Calculated properties

Formula & System & Method & Remark & Result \\
\hline
a-InGaZnO₄ & In atom (neighbours O at 2.09, 2.12, 2.14 and 2.20 Å; nearest metal Zn at 3.14 Å; 1.98 Å from the defect) at an O vacancy holding one H (charge 0; as H on metal; the missing O was bonded to 2 In and 1 Zn; nearest metals In at 2.0 Å, In at 2.0 Å, Zn at 2.2 Å, Ga at 2.9 Å and Ga at 3.0 Å) & DFT-r2SCAN & a learned potential made the glass; it may ionize in a larger cell; this form is never the stable one in HSE06 & local s spin magnetization inside the PAW sphere 0.045 electrons; p component of the local spin magnetization in the PAW sphere 0.031 electrons; d-orbital spin population in the atom's PAW sphere 0.012 electrons \\
tetragonal (P42/nmc) phase of HfO₂ doped with Gd on 6.25% of cation sites, with 1.56% of the O sites vacant for charge compensation & clamped to the polar phase's (111) plane at -2% biaxial strain, in its own lowest orientation, one quasi-random Hf30Gd2O63 cell & DFT-r2SCAN & the same calculation in r2SCAN+rVV10 missed its lab check; the tetragonal cell is distorted, and is tetragonal only on average & energy above the polar Pca2_1 film 0.3 meV per formula unit \\
amorphous In-Zn mixed oxide with a molar In-to-Zn ratio of 5:1 & metal with a share of the trapped electrons at interstitial H (charge -1; with two electrons trapped on metals) & LAK ΔSCF on r2SCAN geometries & not checked against measurements; a learned potential made the glass; without the cell's charged background, about 0.2 eV higher per unit of positive charge; most sites may ionize in a larger cell; some sites aren't minima in HSE06; most sites include a lasting rearrangement of the glass; most sites are probably less stable than at charge +1 & mean In 3d core-level binding-energy shift over 44 In sites (relative to the In mean in the defect-free film) -0.39 eV; lowest In 3d binding energy shift among 44 In sites with respect to the In average in the defect-free film -0.87 eV; shift in In 3d core-electron binding energy (ΔCEBE) from the In average of the film without defects, maximum of 44 indium sites 0.08 eV; site-averaged In 3d CLS in 3-fold oxygen coordination (13 sites, site BE minus mean In BE in the defect-free film) -0.33 eV; site-averaged In 3d CLS in 4-fold oxygen coordination (17 sites, site BE minus mean In BE in the defect-free film) -0.42 eV; site-averaged In 3d CLS in 5-fold oxygen coordination (14 sites, site BE minus mean In BE in the defect-free film) -0.41 eV \\
w-aluminum nitride & Zr-vacancy pair (Zr(Al)–v(Al)), charge +1, spin 3/2, about Cs symmetry, nucleus: Al with 4 N at 1.85 to 1.89 Å, 3.83 Å from the atom with the most spin, mean of 2 alike & DFT-HSE06 & the ground state is unsure; the isotropic part lacks core polarization & smallest-magnitude principal value of the ²⁷Al hyperfine tensor -7.67 MHz; principal ²⁷Al hyperfine coupling of second-largest magnitude -9.08 MHz; largest-magnitude principal value of the ²⁷Al hyperfine tensor -9.29 MHz \\